DFT results

Q: What does rMS-RPBEl give for Fe3In (space group P6_3/mmc, #194) (parallel spin alignment)?
A: The DOS near E_F (about ±0.2 eV) is 0.590 states/eV per atom, the spin polarization ratio near the Fermi energy is -21.02 % and the maximum local spin moment is 2.536 μB.

Q: What does GGA-PBEsol give for Mn4Pt2Pd2CoNi3 (space group I4mm, #107) (keeping the Mn4Fe2Pd2CoNi3 lattice)?
A: The nearest-neighbor distance averaged over all atoms is 2.472 Å and the mean distance between the platinum site and the 13 closest atoms is 2.726 Å.